First-principles data

Nb2Ru3Sn2 (space group R3m, rhombohedral) was studied in LDA (remark: doubtful: the gap is so narrow that the bands may be crossed or inverted), where its theoretical smallest direct gap equals 0.585 eV. antiperovskite La3InO (space group Pm-3m, cubic) was studied in HSE06, where its density of states within about 0.2 eV of the Fermi level equals 0.325 states/eV per atom. MoO3 (space group Cmcm) (+0.5% uniaxial strain along [010]) was studied in r2SCAN+rVV10, where its longest distance from Mo to its first shell of neighbours equals 1.669 Å and its mean transverse strain equals -0.030 %. Within r2SCAN+D3(BJ), C50H48N6S2 (space group P-1, triclinic) (remark: doubtful: the cell isn't fully relaxed) is found to have a volume of 9.7 Å³/atom.